Within r²SCAN on HSE06 geometries, a tantalum–lanthanum defect pair (Ta_Hf–La_Hf) in HfO₂ [Pca2₁] (charge -3, spin 1/2, about C1 symmetry, nucleus: Hf with 7 O at 2.05 to 2.20 Å, 3.44 Å from the atom with the most spin) (remark: hardly checked against measurements for such a metal; the electron may be partly the host's own; the isotropic part lacks core polarization) is found to have a Hf-177 isotropic HFCC of 29.9 MHz and a ¹⁷⁷Hf anisotropic hyperfine parameter b (A∥ = a + 2b) of -0.64 MHz. Within DD-PBE0 on HSE06 geometries, a silicon–hafnium defect pair (Si_Al–Hf_Al) in theta-Al₂O₃ (charge -1, spin 1/2, on the Al site with 4 O at a mean 1.77 Å and the Al site with 6 O at a mean 1.93 Å, about Cs symmetry, nucleus: Hf with 6 O at 2.03 to 2.35 Å, part of the defect and with the most spin) (remark: hardly checked against measurements for such a metal; the orbital term is left out, and may be large; the isotropic part lacks core polarization) is found to have a Hf-177 isotropic HFCC of 54.4 MHz and a ¹⁷⁷Hf anisotropic hyperfine parameter b (A∥ = a + 2b) of 11.8 MHz. Within r²SCAN on HSE06 geometries, a tungsten substitutional on hafnium (W_Hf) in HfZrO₄ [Pc] (polar orthorhombic phase, Hf and Zr in alternate (001) planes, charge 0, spin 1, about C1 symmetry, nucleus: Hf with 7 O at 2.03 to 2.26 Å, 3.5 Å from the atom with the most spin) (remark: hardly checked against measurements for such a metal; the isotropic part lacks core polarization) is found to have a Hf-177 isotropic HFCC of 6.83 MHz and a ¹⁷⁷Hf anisotropic hyperfine parameter b (A∥ = a + 2b) of 0.30 MHz. B on Si's site next to interstitial H in HfSiO4 [I41/amd] (charge +1, spin 1/2, about C1 symmetry, nucleus: Hf with 8 O at 2.05 to 2.33 Å, 2.33 Å from the atom with the most spin) was studied in PBEsol on HSE06 geometries (remark: the isotropic part lacks core polarization), where its Hf-177 isotropic HFCC equals -7.90 MHz and its ¹⁷⁷Hf anisotropic hyperfine parameter b (A∥ = a + 2b) equals -0.43 MHz.